First-principles data

Q: What does r²SCAN-D4//ωB97X-D3(BJ) give for the gas-phase dissociative ionization e⁻ + Sn(NEtMe)3 → Sn(NEtMe)2 + NEtMe⁺ (rearranged) + 2 e⁻ (remark: not checked against measurements)?
A: The 0 K thermochemical limit for the reaction is 6.13 eV.

Q: What does PBEsol at r²SCAN's lattice give for interstitial H (H_i) in alpha-aluminum oxide (q = -1, point group S6)?
A: The average distance between the defect H atom and 2 neighboring Al atoms is 1.670 Å.

Q: What does LAK on r²SCAN geometries give for an O atom (bonded to 2 Ga and 1 Zn at 1.85 to 1.92 Å) (the 2nd highest in coupling of 3 such) in amorphous In-Ga-Zn oxide (In:Ga:Zn = 1:3:2) (defect-free, quenched sample 7) (remark: such values missed their lab check; a learned potential made the glass)?
A: The oxygen-17 quadrupolar coupling C_Q is 3.95 MHz.

Q: What does r²SCAN with semicore states give for a Ga atom (bonded to 4 O at 1.79 to 1.88 Å) in In-Ga-Zn oxide (amorphous, 4:2:3 metal atomic ratio) (quenched structure 2, no defects) (remark: such values missed their lab check; a learned potential made the glass)?
A: The ⁷¹Ga quadrupole coupling constant (C_Q) is -20.9 MHz.

Q: What does RPBE//rev-vdW-DF2 give for the surface reaction N2O_ads → NO_ads + N_ads on single-crystal Ni(111)?
A: The transition-state energy referenced to the vapor-phase reactant is 0.70 eV.

Q: What does r²SCAN-D4//ωB97X-D3(BJ) give for gaseous IrOCl4 (name: tetrachlorooxoiridium) (remark: not checked against measurements)?
A: The adiabatic ionization potential with rearrangement of the cation is 10.37 eV, the EA_v is 3.73 eV, the adiabatic electron affinity EA_ad is 4.33 eV and the anion vertical electron detachment energy (VEDE) is 4.57 eV.

Q: What does r²SCAN with semicore states give for a Zn atom (bonded to 4 O at 1.93 to 2.11 Å) (the higher in coupling of 2 such) in a-GaZnO (Ga:Zn = 1:5) (quenched structure 1, no defects) (remark: such values missed their lab check; a learned potential made the glass)?
A: The ⁶⁷Zn C_Q is 30.8 MHz.

Q: What does transition-state theory on HSE06-D3(BJ)//r²SCAN+rVV10 give for the reaction O-H* + HfCp(NMe2)3 → O-Hf(C5H5)(NMe2)2* + HNMe2 (HfCp(NMe2)3 = (cyclopentadienyl)tris(dimethylamido)hafnium) at a full inhibitor layer of methanesulfonic acid (bound by MeSO3H + OH* → CH3SO3* + H2O; 3.4 per nm²) on amorphous SiO2 with 4.1 OH per nm² (1.45 nm² cell, gas at 10 Pa) (remark: not checked against measurements; a spectator ligand has slipped on or left its metal; from a constrained structure, not a true saddle; one patch of a glass that a learned potential made; the slab has a lower form; with estimated vibrations)?
A: The log10 of the net turnover frequency in s⁻¹ at 150 °C, neglecting competing reactions is -26.1, the log10 of the net turnover frequency in s⁻¹ at 250 °C, neglecting competing reactions is -22.1 and the log10 of the net turnover frequency in s⁻¹ at 350 °C, neglecting competing reactions is -19.4.

Task: estimate the RPBE result for gallium arsenide (GaAs) (F-43m) (tensile loading in the [210] direction, uniaxial stress state).
Answer: true stress at 1% elongation 0.86 GPa, true stress at 2.5% elongation 2.12 GPa, true stress at 5% elongation 4.10 GPa, true stress at 7.5% elongation 5.89 GPa, true stress at 10% elongation 7.45 GPa and true stress at 12.5% elongation 8.73 GPa

Q: What does ωB97M-V//ωB97X-D3(BJ) give for the gas-phase reaction Ir(CH2CHCH2)(CO)3 + HCOOH → Ir(HCOO)(CO)3 + CH3CHCH2 (remark: this method missed its lab check on activation energies)?
A: The activation enthalpy at 298 K relative to the separated reactants on the singlet surface is 104.5 kJ/mol.

Q: What does rev-vdW-DF2 give for the band of the antisymmetric deformation of CH3 bonded to Si (18 modes per cell) on CH3/Si(111) at 1 ML coverage (one CH3 atop each surface Si) (1.2 nm² per periodic cell)?
A: The ω_harm (intensity-weighted mean) is 1404 cm-1.

Q: What does RPBE ΔSCF on r²SCAN+rVV10 geometries give for a surface Si atom (bonded to 3 Co and 2 Si, and to Si of the adsorbate; level with the adsorbate-free surface's top heavy atom) beside intact adsorbed SiH2 on pristine CoSi2(111) terminated by a complete Si–Co–Si triple layer (areal coverage of 0.91 per square nanometer) (remark: its lab check passed, but had no case like this)?
A: The BE(Si 2p3/2) relative to the Fermi edge with single-line experimental calibration is 98.90 eV and the Si 2p3/2 BE shift from the substrate signal is -0.59 eV.

Task: estimate the r²SCAN+rVV10 result for a rutile (001) TiO2/ZrO2 SL (3 and 3 cation planes in turn, stress-free, space group Amm2) (remark: not checked against measurements).
Answer: O character of the VBM 0.99, Ti character of the CBM 0.88, Zr character of the CBM 0.07 and O character of the CBM 0.05

Task: estimate the r²SCAN-D4/SMD//B3LYP-D4 result for the conversion of HCl and GeH2(SiH3)2 to GeH2Cl(SiH3) and SiH4 in an aqueous medium (undissociated solutes at 1 mol L⁻¹ in pure water, no explicit solvent molecules) (remark: checked against only a few measurements).
Answer: ΔG_rxn at 25 °C -50.9 kJ/mol

Task: estimate the transition-state theory on optB88-vdW//r²SCAN+rVV10 result for the reaction RuCp2 → C10H9Ru* + H* (by C-H scission, on the surface's metal atoms; RuCp2 = bis(cyclopentadienyl)ruthenium) at a full inhibitor layer of acetylacetone (enol) (bound by Hacac → C5H7O2* + ½ H2; 3.4 per nm²) on pristine (100) surface of TiN (1.78 nm² surface unit cell, gas-phase pressure of 10 Pa) (remark: not checked against measurements; from a constrained structure, not a true saddle; the final products' energy is unknown; with estimated vibrations).
Answer: log10 of the net turnover frequency in s⁻¹ at 150 °C, neglecting competing reactions -59.5, log10 of the net turnover frequency in s⁻¹ at 250 °C, neglecting competing reactions -48.1 and log10 of the net turnover frequency in s⁻¹ at 350 °C, neglecting competing reactions -40.3

Task: estimate the r2SCAN result for an O atom (bonded to 2 In and 1 Zn; to 2 In and 2 Zn without the defect; 3.39 Å from the defect) at an O vacancy holding one H (charge -1; as H on metal; the missing O was bonded to 2 In and 1 Zn; nearest metals In at 1.9 Å, Zn at 2.1 Å, In at 2.2 Å, In at 3.2 Å and Zn at 3.6 Å) in a-InZnO (In:Zn = 1:1) (remark: such values missed their lab check; a learned potential made the glass; the structure isn't a minimum in HSE06; it may ionize in a larger cell; metals trap two of the electrons, and in HSE06 such forms are almost never as stable as charge +1).
Answer: oxygen-17 quadrupolar coupling C_Q -1.90 MHz and quadrupolar asymmetry 0.80